Computed values

V₂IrS₆ in P1̄, recoil-free γ-ray resonance absorption by iridium-193 / r2SCAN+rVV10 / electric quadrupole splitting at the iridium nucleus 1.66 mm/s / principal EFG component V_zz at the Ir site 10.5 ×10²¹ V/m² / quadrupole asymmetry parameter for iridium 0.38
PtScSr in P4/nmm / r2SCAN / principal EFG component V_zz at the Pt site -19.2 ×10²¹ V/m² / quadrupole asymmetry parameter for platinum 0.00
molybdenum sulfoselenide in P6̄m2, holes / r2SCAN + SOC (remark: The undoped crystal's own electrons and holes change the coefficient by 10 μV/K or more up to 10¹⁸ per cm³ at 600 K and up to 10¹⁹ at 900 K, and the second set's often at heavier doping and lower temperature too. Those values hang on the gap, and on giving electrons and holes the same relaxation time. r2SCAN usually makes a gap too narrow. HSE06 gives these bands a gap of 0.97 eV) / Seebeck coefficient (1e+18 cm⁻³ doping, 900 K) 7 μV K⁻¹
FeCr₃Ti₂ in R3̄m / r2SCAN + SOC / MAE per unit volume 0.065 MJ/m³ / magnetic anisotropy energy (MAE) 0.0082 meV per magnetic atom / magnetocrystalline anisotropy field μ₀H_A 0.57 T / magnetic hardness parameter √(K/(μ₀M_s²)) 0.99
Ir₂Ti₃Si₃ in Cmcm, recoil-free γ-ray resonance absorption by iridium-193 / r2SCAN / electric quadrupole splitting at the iridium nucleus -0.81 mm/s / principal EFG component V_zz at the Ir site -4.83 ×10²¹ V/m² / quadrupole asymmetry parameter for iridium 0.71
IGZO in R3m, point defect Ta_Ga, at the defect's most favorable μ limit / r2SCAN with HSE06 band edges (remark: further charges may be stable) / formation energy at the VBM for charge state +1 -1.27 eV
MnCrMoTi in F4̄3m / r2SCAN / shear modulus G 65.5 GPa / Young's modulus E 177 GPa / universal anisotropy index A^U 1.3
Gd₀.₂₅Y₀.₇₅TaO₄ in C2/c, random mixed crystal / r2SCAN / alloy mixing energy E_mix 0.5 meV/atom / net spin magnetic moment per atom 0.00 μB/atom